compound & space group & method & result \\
\hline
Cu2SSe3 & No. 6 & DFT-r2SCAN & PDOS(E_F) of copper 3d orbitals per eV per atom of Cu 0.38; PDOS(E_F) of selenium 4p orbitals per eV per atom of Se 0.49; PDOS(E_F) of sulfur 3p orbitals per eV per atom of S 0.41 \\
Ga2Y & No. 191 & DFT-r2SCAN & imaginary part of the interband dielectric function at 0.5 eV 8.8; imaginary part of the interband dielectric function at 0.75 eV 9.2; imaginary part of the interband dielectric function at 1 eV 7.8; imaginary part of the interband dielectric function at 1.25 eV 11; imaginary part of the interband dielectric function at 1.5 eV 17; imaginary part of the interband dielectric function at 2 eV 14 \\
BrCeCu6O8 & No. 225 & DFT-r2SCAN & net magnetization 0.06 Bohr magnetons per atom \\
RbLi2ScSb2 & P-3m1 & r2SCAN+rVV10 & electron eff. mass (ab plane) 0.77 m_e; electron effective mass m_e* along the c direction 7.1 m_e \\
AuGe2Te2 & No. 15 & r2SCAN+rVV10 & colour parameter L* 76; CIE 1976 a* coordinate -1; CIE 1976 b* coordinate -2; C* value in CIELAB color space 2 \\
MoNbTe4 & No. 6 & r2SCAN+rVV10 & net magnetization 0.00 Bohr magnetons per atom \\
AgBr6Ca2Na & No. 146 & r2SCAN+rVV10 & electron eff. mass (ab plane) 0.39 m_e; electron effective mass m_e* along the c direction 0.40 m_e \\
LiNiO4Rh & No. 74 & r2SCAN+U & formation energy from the elements -1.30 eV/atom \\